Calculated properties

Calculations on Fe5Co2 (R-3m) with r²SCAN, for the best-conducting or the mean polarisation (remark: above a zero of ε1 at 2.27 eV that is too damped to count) yield a lowest plasmon energy for the electric field along the most conductive direction or averaged over directions of 6.99 eV.
With r²SCAN+rVV10, we obtain for Ba12Pt5Ag (C2/m) a volume per atom of 45.4 Å^3/atom.
With r²SCAN with independent particles and HSE06's gap, where absorption reaches 1 per μm, we obtain for calcite-type AlBO3 (R-3c) (remark: by direct transitions alone, 0.60 eV above the indirect gap) an absorption onset (α = 1 μm⁻¹) of 8.57 eV.
Calculations on MnGeF6 (Fm-3m) with HSE06 with independent particles yield a HSE06 Abbe number of 75.2, an electronic dielectric constant ε∞ (HSE06, IPA) of 1.92 and a HSE06 absorption coefficient at 193 nm of 4.74 per μm.